Simulation summary

Within ωB97M-V//ωB97X-D3(BJ), an intermediate of the gas-phase ligand exchange Pt(acac)2 + Al(CH3)2Cl → Pt(acac)Cl + Al(acac)(CH3)2 (singlet, with both the old and the new bonds; acac: acetylacetonate) (remark: not checked against measurements) is found to have an enthalpy at 298 K relative to the separated reactants of -86.8 kJ/mol. the post-reaction complex of the gas-phase protolysis RhF6 + HN(CH3)2 → Rh(N(CH3)2)F5 + HF (S = 3/2) was studied in ωB97M-V//ωB97X-D3(BJ) (remark: not checked against measurements), where its enthalpy at 298 K relative to the separated reactants equals -317.8 kJ/mol.